O vacancy binding two H atoms in amorphous In-Zn-O (In:Zn = 1:5), per-site values, averaged by DD-PBE0 (remark: a learned potential made the glass; not checked against measurements) => (2+/0) charge transition level below the CBM -0.23 eV, E<sub>c</sub> − E(+2/0), both charge states taken after any downhill hop -0.25 eV